Simulation summary

* Zr$_5$Sn$_3$B (space group P6$_3$/mcm, hexagonal): r²SCAN+rVV10 magnetic moment 0.00 μB/atom
* 2H-ZnS: the relaxation of a second structure type (r²SCAN) E$_g$(rock salt) − E$_g$(starting phase) at the DFT level -2.65 eV, volume change on transformation to the rock-salt structure -17.2 %
* ZnZr$_6$N$_3$ (20$\bar{1}$) surface (space group P2$_1$/m, monoclinic): r²SCAN specific surface energy 1.57 J/m²
* orthorhombic MnAl$_6$ (221) surface: r²SCAN work function φ 4.21 eV
* ScInSe$_2$ (space group R$\bar{3}$m, rhombohedral): r²SCAN+rVV10 density 5.27 g/cm³, decomposition energy ΔE$_d$ (compound minus competing phases) 36 meV/atom, atomization energy per atom 4.43 eV atom⁻¹
* MgZn$_2$Te$_3$ (space group Cc, monoclinic): G0W0 with the Wannier-Mott model (from r²SCAN) (remark: with the binding by the Wannier-Mott model) calculated G0W0+BSE optical gap 2.97 eV, energy of the lowest-lying direct excitonic state at the G₀W₀+BSE level 2.97 eV
* Sr$_3$GaN$_3$ (space group P6$_3$/m, hexagonal): HSE calculated direct band gap 1.54 eV, calculated band-gap energy (incl. SOC) 1.43 eV
* UTaC2 (space group R-3m): r²SCAN volume 12.9 Å^3/atom
* RhAg$_8$ (space group I4/mmm, tetragonal): r²SCAN ΔE$_f$ 0.08 eV atom⁻¹
* verneite (Na$_2$Ca$_3$Al$_2$F$_{14}$): r²SCAN incompressibility 62 GPa
* AlSiTe (space group R-3m): r²SCAN+rVV10 magnetic moment 0.00 μB/atom
* Sb2TeI (space group R-3m): HSE calculated band gap 0.50 eV
* VMoO$_5$ (space group P4/n, tetragonal): r²SCAN+U+rVV10 magnetic moment 0.00 μB/atom
* xonotlite (Ca$_6$Si$_6$O$_{17}$(OH)$_2$) (space group P$\bar{1}$, triclinic): diffusion Monte Carlo on cohesion (with LDA's fixed nodes) cohesive energy E$_{coh}$ from diffusion quantum Monte Carlo 6.02 eV atom⁻¹
* Mn$_3$Fe$_2$Si$_3$ (space group P6$_3$/mcm, hexagonal), double counting: fixed, kelvin: 600: r²SCAN+DMFT at 600 K with a fixed double counting magnetic-ion character at the poorer band edge in DMFT, set to 0 if gapless or if a wide band determines the gap 0.00 %
* GePN$_3$ (space group Cc, monoclinic): HSE calculated band gap 5.31 eV